Simulation summary

- anatase TiO2: LDA (VWN) direction-averaged hole mass mh (harmonic mean) 1.387 m0; vs measured: hole mass = 0.8 m_e (anatase, 298 K)
- C15b Laves phase SnCu4Mg, -1% uniaxial strain along [110]: PET-OMat-S (machine-learned potential) total energy per atom referenced to zero strain 0.645 meV per atom, tension-positive uniaxial stress -1.427 GPa
- CaGeSn2O6 [P4/mmm]: DFT-r2SCAN volumetric mass density 5.702 g cm⁻³, average nearest-neighbour interatomic distance 2.174 angstrom, unit cell dimension a 4.020 angstrom, c 8.041 angstrom, average distance from the Ge site to its 12 nearest neighbors 2.856 angstrom
- CsCl-type LaHg [Pm-3m]: DFT (LDA) (remark: without LO-TO splitting) highest-frequency Γ mode without LO–TO splitting 82 cm⁻¹
- monoclinic ordered PtGe0.375Si0.625 [Pm]: DFT-PBE (remark: doubtful: it includes the strain energy of another functional's geometry) E_form -0.57 eV atom⁻¹
- GaCrP [P-62m], +0.8% uniaxial strain along [1-100]: DFT-PBEsol mean transverse strain ε_trans -0.398 %
- CoCu2 [P-3m1]: LDA (VWN) DOS near EF (about ±0.2 eV) 0.856 states/eV per atom, avg. Fermi velocity vF 3.625 10⁵ m/s, spin polarization near the Fermi level -57.71 %, largest atomic spin magnetic moment 1.516 Bohr magnetons
- VTaCSi [R3m]: DFT-PBE E_form -0.40 eV atom⁻¹
- manganese bismuth telluride MnBi2Te4, 2D slab: DFT-r2SCAN largest atomic spin magnetic moment 4.290 Bohr magnetons
- tetragonal barium titanium tin oxide Ba2TiSnO6 [P4/mmm]: rigid-ion Morse (force field) average volume per atom 13.4 Å^3/atom
- CdAs2O6 [P-31m], +2% biaxial strain in the (0001) plane: DFT-PBEsol lowest ω_opt(Γ) (< 0 if imaginary) 125.5 cm⁻¹, mean electronic dielectric constant ε∞ 4.375, n_avg (long-wavelength limit, mean over directions) 2.092
- Na2Li3NiF8 [C2/m]: PBE+U E_form -2.77 eV atom⁻¹
- monoclinic HfSSe [C2/m], +2.4% shear strain between [010] and [100]: GW (G0W0 from PBE) calculated Eg (direct) 1.101 eV
- Ba2LaTaO6 [P4/mmm]: DFT (LDA) volumetric mass density 7.163 g cm⁻³, average nearest-neighbour interatomic distance 2.254 angstrom, unit cell dimension a 4.296 angstrom, c 8.674 angstrom, average distance from the La site to its 6 nearest neighbors 2.243 angstrom
- tetragonal Eu-Pr-Co-Ga compound EuPrCoGa7 [P4mm]: PBE+U average volume per atom 19.9 Å^3/atom
- monoclinic zirconium titanium tin telluride ZrTi2SnTe8 [C2/m], -2.25% uniaxial strain along [010], other dimensions held: DFT (LDA) DOS near EF (about ±0.4 eV) 0.513 states/eV per atom
- orthorhombic strontium aluminum hafnium oxide SrAl2HfO6 [Imm2]: DFT-PBE (remark: doubtful) direction-averaged hole mass mh (harmonic mean) 1.201 m0
- tetragonal titanium tin sulfide TiSnS4 [I-4m2]: DFT-PBE electron band mass 0.58 m0
- ZnTe [F-43m], +1.6% biaxial strain in the (001) plane: PET-OMat-S (machine-learned potential) total energy per atom referenced to zero strain 2.173 meV per atom, average of the two in-plane principal stresses (tension taken as positive) 0.736 GPa
- Mo3ReS8 [Pm]: PBE+D3(BJ) E_form -0.85 eV atom⁻¹
- orthorhombic sodium platinum oxide Na2PtO2 [Immm], -2.4% biaxial strain in the (001) plane: PET-OMAD-S (machine-learned potential) total energy per atom referenced to zero strain 7.504 meV per atom, average of the two in-plane principal stresses (tension taken as positive) -4.092 GPa
- Co3Au3Al2 [Fmmm]: EAM (force field) K0 137 GPa
- monoclinic ZrGeSi2O8 [P2/m], +1% biaxial strain in the (100) plane: DFT-PBE electron band mass 0.64 m0
- hexagonal rubidium sodium beryllium fluoride RbNaBeF4 [P6_3]: DFT-r2SCAN E_form -3.26 eV atom⁻¹